DFT results

| formula | symmetry | case | theory | result |
|---|---|---|---|---|
| Ba4AsBr5 | No. 71 | - | DFT-LDA | calculated band gap 1.6 eV |
| Sc2GaAl2N5 | No. 160 | Cd dopant on an Al site (site 2 of 2), sublattice concentration 1/8 | DFT (PBEsol) | substitution energy 5.7 eV |